First-principles data

La3Sc2N5 (space group C2/m), +1.5% biaxial strain in the (001) plane, other dimensions held / PBEsol / energy difference ΔE with respect to the unstrained lattice: 6.727 meV per atom / ⟨σ∥⟩ (tension positive): 4.711 GPa
In₂GaAlS₅O (space group Cm), uniaxial strain ∥ [010]: -2.4% / PBEsol / energy difference ΔE with respect to the unstrained lattice: 4.393 meV per atom / applied uniaxial stress (σ > 0 for tension): -3.081 GPa
ordered AlP₀.₂As₀.₈ (space group R3m), +3% (0001) biaxial strain / GFN1-xTB (tight binding) / energy difference ΔE with respect to the unstrained lattice: 15.25 meV per atom / ⟨σ∥⟩ (tension positive): 3.584 GPa
HfGeO4 (space group Cmmm), -1% biaxial strain in the (001) plane / SevenNet-0 (machine-learned potential) / energy difference ΔE with respect to the unstrained lattice: 2.558 meV per atom / ⟨σ∥⟩ (tension positive): -3.701 GPa
ordered Ta₀.₅Nb₀.₅Co₂ (space group R-3m), +4.5% (0001) biaxial strain, out-of-plane dimension fixed / MACE-MPA-0 (machine-learned potential) / energy difference ΔE with respect to the unstrained lattice: 74.64 meV per atom / ⟨σ∥⟩ (tension positive): 18.75 GPa
Sc2H3P3O9 (space group P63/m), -1.5% biaxial strain in the (0001) plane / PBE / energy difference ΔE with respect to the unstrained lattice: 0.664 meV per atom / ⟨σ∥⟩ (tension positive): -0.523 GPa
zinc-blende AlAs (space group F-43m), +2.25% (001) biaxial strain / PBEsol / energy difference ΔE with respect to the unstrained lattice: 7.309 meV per atom / ⟨σ∥⟩ (tension positive): 2.242 GPa
ScTaH₂ (space group Pmmm), +0.75% (001) biaxial strain / PET-OMat-S (machine-learned potential) / energy difference ΔE with respect to the unstrained lattice: 0.635 meV per atom / ⟨σ∥⟩ (tension positive): 1.180 GPa
alpha-CsCl, -1% (111) biaxial strain / PW91 / energy difference ΔE with respect to the unstrained lattice: 0.790 meV per atom / ⟨σ∥⟩ (tension positive): -0.224 GPa
BiSbAs₂O₈ (space group Pm), uniaxial strain ∥ [001]: +2% / rVV10 / energy difference ΔE with respect to the unstrained lattice: 0.873 meV per atom / applied uniaxial stress (σ > 0 for tension): 0.935 GPa
Al₂SnO₅ (space group P-1), -1.6% (001) biaxial strain / SevenNet-l3i5 (machine-learned potential) / energy difference ΔE with respect to the unstrained lattice: 3.819 meV per atom / ⟨σ∥⟩ (tension positive): -3.548 GPa
Mg5Zn2O7 (space group I4/mmm), +2.4% uniaxial strain along [001] / rigid-ion Morse (force field) / energy difference ΔE with respect to the unstrained lattice: 3.652 meV per atom / applied uniaxial stress (σ > 0 for tension): 4.962 GPa
kesterite Cu₂ZnSnSe₄, -2.25% (001) biaxial strain, out-of-plane dimension fixed / SevenNet-0 (machine-learned potential) / energy difference ΔE with respect to the unstrained lattice: 9.064 meV per atom / ⟨σ∥⟩ (tension positive): -2.851 GPa
ordered In₀.₇₅Ga₀.₂₅Se₀.₆₂₅S₀.₃₇₅ (space group Pm), -2.4% (001) biaxial strain / PET-OMat-S+D3(BJ) (machine-learned potential) / energy difference ΔE with respect to the unstrained lattice: 9.030 meV per atom / ⟨σ∥⟩ (tension positive): -2.297 GPa
Ta2W2MoN5 (space group P3m1), +0.8% biaxial strain in the (0001) plane / PET-MAD-S 1.6 (machine-learned potential) / energy difference ΔE with respect to the unstrained lattice: 2.409 meV per atom / ⟨σ∥⟩ (tension positive): 4.571 GPa
tiemannite (HgSe), +1.5% (001) biaxial strain / PBE / energy difference ΔE with respect to the unstrained lattice: 1.430 meV per atom / ⟨σ∥⟩ (tension positive): 0.501 GPa
CSi₃ (space group R3m), +2.4% (0001) biaxial strain / MEAM (force field) / energy difference ΔE with respect to the unstrained lattice: 12.80 meV per atom / ⟨σ∥⟩ (tension positive): 5.416 GPa
ReO3-type WO₃, -2% (110) biaxial strain / PET-OMAD-S (machine-learned potential) / energy difference ΔE with respect to the unstrained lattice: 15.54 meV per atom / ⟨σ∥⟩ (tension positive): -9.305 GPa
GaAlO₃ (space group P2₁), +1.5% strain along [100], no Poisson relaxation / PBE / energy difference ΔE with respect to the unstrained lattice: 1.013 meV per atom / applied uniaxial stress (σ > 0 for tension): 1.492 GPa
ordered Si₀.₅Ge₀.₅ (space group Pm), +2% (001) biaxial strain, out-of-plane dimension fixed / Tersoff (force field) / energy difference ΔE with respect to the unstrained lattice: 11.01 meV per atom / ⟨σ∥⟩ (tension positive): 3.984 GPa
ordered CdSe₀.₅Te₀.₅ (space group R3m), +3% (0001) biaxial strain / bond-order (force field) / energy difference ΔE with respect to the unstrained lattice: 13.70 meV per atom / ⟨σ∥⟩ (tension positive): 2.319 GPa
LaNiGa₂ (space group Cmmm), +2.25% (001) biaxial strain, out-of-plane dimension fixed / MACE-MPA-0 (machine-learned potential) / energy difference ΔE with respect to the unstrained lattice: 11.92 meV per atom / ⟨σ∥⟩ (tension positive): 4.008 GPa
InGaPAs (space group Pmm2), -1.5% biaxial strain in the (001) plane / PBE / energy difference ΔE with respect to the unstrained lattice: 3.510 meV per atom / ⟨σ∥⟩ (tension positive): -1.481 GPa
Ti₃Ag (space group Pm-3m), +1% (001) biaxial strain / EAM (force field) / energy difference ΔE with respect to the unstrained lattice: 0.635 meV per atom / ⟨σ∥⟩ (tension positive): 0.616 GPa
orthorhombic perovskite BaTiO₃, uniaxial strain ∥ [100]: +3% / rigid-ion Morse (force field) (remark: doubtful) / energy difference ΔE with respect to the unstrained lattice: 4.397 meV per atom / applied uniaxial stress (σ > 0 for tension): 3.554 GPa
CoNi2Si6 (space group I4/mmm), +1% biaxial strain in the (110) plane / GFN1-xTB (tight binding) (remark: doubtful: it relaxed to a cell whose proportions differ from the given one's by over 8%) / energy difference ΔE with respect to the unstrained lattice: 0.873 meV per atom / ⟨σ∥⟩ (tension positive): 1.023 GPa
TiTa6 (space group R-3), +2.25% biaxial strain in the (0001) plane, other dimensions held / PET-OMat-S (machine-learned potential) / energy difference ΔE with respect to the unstrained lattice: 20.32 meV per atom / ⟨σ∥⟩ (tension positive): 7.642 GPa
ordered K₀.₅Li₀.₅HO (space group Pm), -3% (100) biaxial strain / SevenNet-l3i5 (machine-learned potential) / energy difference ΔE with respect to the unstrained lattice: 3.493 meV per atom / ⟨σ∥⟩ (tension positive): -1.520 GPa
Mg₂TiSiO₆ (space group R3), -3.6% strain along [0001], no Poisson relaxation / rigid-ion Morse (force field) / energy difference ΔE with respect to the unstrained lattice: 12.70 meV per atom / applied uniaxial stress (σ > 0 for tension): -11.76 GPa
TaMoCo₆ (space group P-6m2), -1.5% (0001) biaxial strain / EAM (force field) / energy difference ΔE with respect to the unstrained lattice: 6.454 meV per atom / ⟨σ∥⟩ (tension positive): -5.912 GPa
GeSi7C8 (space group P3m1), +0.75% shear strain between [1-100] and [0001] / CHGNet 0.3.0 (machine-learned potential) / energy difference ΔE with respect to the unstrained lattice: 0.082 meV per atom / shear stress σs: 0.321 GPa
CaCu₂O₄ (space group I4₁/a), -4.5% (001) biaxial strain / MACE-MPA-0 (machine-learned potential) / energy difference ΔE with respect to the unstrained lattice: 31.01 meV per atom / ⟨σ∥⟩ (tension positive): -10.44 GPa